First-principles data

According to DFT (r2SCAN), GaAlInP3 (P3m1, no. 156) (P3m1-type order, 50% pairs of dissimilar atoms) has a V/N of 22.1 Å3/atom.